Computed values

Within r²SCAN, Sn₂GeSi₅ (space group Pm, no. 6) ((100)-plane biaxial strain: +1.5%) is found to have a unit cell dimension a of 7.006 Å, a length of lattice vector b of 4.123 Å, a c-axis length of 7.171 Å, a crystal density of 3.842 g/cm^3, a mean nearest-neighbor separation of 2.446 Å and a d_min(Si–first shell) of 2.378 Å.
Within GGA-PBE, NiMn₃Te₄ (space group C2/m, no. 12) is found to have a volume of 21.7 Å³/atom.
Within GGA-PBEsol, BiNbO2 (space group R-3m) (remark: without LO-TO splitting) is found to have a highest optical phonon frequency at Γ of 509 1/cm.
Ni₃Cu₃Sb₂ (space group P4̄m2, no. 115) was studied in GGA-PBEsol, where its crystal density equals 9.608 g/cm^3, its mean nearest-neighbor separation equals 2.644 Å, its unit cell dimension a equals 3.739 Å, its c-axis length equals 7.546 Å and its average distance from the Ni site to its 12 nearest neighbors equals 2.652 Å.
Within MACE-MPA-0 (machine-learned potential), ZrSn₃S₈ (space group R3̄m, no. 166) is found to have a formation enthalpy of -0.65 eV per atom.
Ca3La3Sn2 (space group Pmmm) (-4.5% biaxial strain in the (001) plane) was studied in optB88-vdW, where its volume equals 31.0 Å³/atom.
Within optB88-vdW, HfPtSSe₃ (space group P3m1, no. 156) (remark: doubtful: it includes the strain energy of another functional's geometry) is found to have a formation enthalpy of -1.00 eV per atom.
Li₂CoMn₃O₈ (space group R3m, no. 160) ((0001)-plane biaxial strain: +0.5%) was studied in GGA-PBEsol, where its out-of-plane strain normal to (0001) equals -0.417 %.